According to r²SCAN, B on Si sites at the (211) twin boundary in C11b MoSi₂ (substitutional at a Si site 3.4 Å from the GB plane, one solute per 0.85 nm²) (remark: not checked against measurements) has a segregation energy from a substitutional site in bulk MoSi2 (negative if bound) of -0.24 eV.